## cubic Hf₃CuN₄ (Pm-3m, No. 221)
PET-OMAD-S (machine-learned potential) results
remark: without LO-TO splitting
highest Γ-point phonon frequency: 557 cm^-1

## trigonal SnAuSb (P3m1, No. 156), at 6 GPa
GGA-PBEsol results
remark: without LO-TO splitting
highest Γ-point phonon frequency: 142 cm^-1

## Co2AlGe2 (P-3m1), -1% biaxial strain in the (0001) plane
PET-OMat-S (machine-learned potential) results
remark: without LO-TO splitting
highest Γ-point phonon frequency: 355 cm^-1

## tetragonal Au₂BaBAs (I4mm, No. 107)
GGA-PBEsol results
remark: without LO-TO splitting
highest Γ-point phonon frequency: 667 cm^-1

## Hf2ZrTaN4 (P3m1)
MACE-MPA-0 (machine-learned potential) results
remark: without LO-TO splitting
highest Γ-point phonon frequency: 618 cm^-1

## monoclinic Lu₄N₂S₂Se (C2/m, No. 12)
PET-OMat-S (machine-learned potential) results
remark: without LO-TO splitting
highest Γ-point phonon frequency: 675 cm^-1

## rhombohedral GaHgAsS (R3m, No. 160)
BEEF-vdW results
remark: without LO-TO splitting
highest Γ-point phonon frequency: 302 cm^-1

## orthorhombic Ga₃InAs₄ (Pmm2, No. 25), -1% biaxial strain in the (010) plane
r²SCAN results
remark: without LO-TO splitting
highest Γ-point phonon frequency: 269 cm^-1

## ZrRu2TaN4 (P2/m)
GGA-PBEsol results
remark: without LO-TO splitting
highest Γ-point phonon frequency: 616 cm^-1

## orthorhombic AlZnLa (Imm2, No. 44), +2% biaxial strain in the (001) plane, other dimensions held
r²SCAN results
remark: without LO-TO splitting
highest Γ-point phonon frequency: 251 cm^-1

## orthorhombic AlCuPt (Imm2, No. 44)
GGA-PBEsol results
remark: without LO-TO splitting
highest Γ-point phonon frequency: 287 cm^-1

## hexagonal PdBaP (P-6m2, No. 187)
PET-OMat-S (machine-learned potential) results
remark: without LO-TO splitting
highest Γ-point phonon frequency: 258 cm^-1

## rhombohedral Pb₄SSe₂Te (R3m, No. 160), at 2 GPa
GGA-PBEsol results
remark: without LO-TO splitting
highest Γ-point phonon frequency: 204 cm^-1

## HfThCl8 (I-4m2)
GGA-PBEsol results
remark: without LO-TO splitting
highest Γ-point phonon frequency: 345 cm^-1

## orthorhombic In₄S₄TeSe (Imm2, No. 44)
GGA-PBEsol results
remark: without LO-TO splitting
highest Γ-point phonon frequency: 337 cm^-1

## cubic SnPtAgLi (F-43m, No. 216)
GGA-PBEsol results
remark: without LO-TO splitting
highest Γ-point phonon frequency: 329 cm^-1